Computed values

PBEsol run on intermetallic Tl₁₆AlGa in C2/m finished: mean nearest-neighbour (NN) distance of aluminum for a coordination number of 8 = 3.177 angstrom, mean nearest-neighbour (NN) distance of gallium for a coordination number of 8 = 3.213 angstrom
rVV10 run on copper aluminum indium selenide (Cu₃Al₂InSe₆) in C2 finished: mean nearest-neighbour (NN) distance of aluminum for a coordination number of 8 = 2.657 angstrom, mean nearest-neighbour (NN) distance of indium for a coordination number of 8 = 2.784 angstrom